Calculated properties

interstitial O near the interface of monoclinic ZrO2(001) on amorphous SiO2 (3.6 Å into the monoclinic ZrO2 from interface 1, bonded to 1 O + 3 Zr at charge +2, bonded to 3 Zr at charge -2) was studied in DFT-r2SCAN (remark: one site in one model; the defect moves or rebonds away from this site; its depth differs with its charge; the same calculation in HSE06 missed its lab check), where its defect effective U parameter centered on charge state +1 equals -0.51 eV and its defect effective U parameter centered on charge state 0 equals 1.33 eV.

O_i at the SiO2/GaN interface for both polarities of GaN (0.2 Å into the GaN from interface 1, the Ga face, (0001), of GaN against SiO2, bonded to 4 Ga at charge +2, bonded to 3 Ga at charge -2) was studied in DFT-r2SCAN (remark: one site in one model; not converged with the cell's size; its depth differs with its charge; the same calculation in HSE06 missed its lab check), where its defect effective U parameter centered on charge state -1 equals 0.71 eV.